Simulation summary

crystal & system & method & remark & shift in Pt 4f binding energy from its average over the electrode's interior platinum atoms [eV] \\
\hline
monoclinic HfO2(010) between Pt(111) electrodes & Pt atom (bonded to 9 Pt at 2.71 to 3.12 Å and 1 Hf at 2.80 Å; 0.3 Å outside the electrode's outer plane) in a stack & LAK ΔSCF on r²SCAN geometries & atoms' shifts narrowly missed their lab check; one small model of the interface & 0.11 \\